Calculations on polar orthorhombic (Pca21) ZrO2 with Lu on 6.25% of the cation sites and compensating vacancies on 1.56% of the O sites ((001) film at +2% biaxial strain, one quasi-random Zr30Lu2O63 cell) with r2SCAN+rVV10 yield a mean Born dynamical charge of Lu of 3.87 e, a mean Born dynamical charge of Zr of 5.34 e and a mean Born dynamical charge of O of -2.66 e.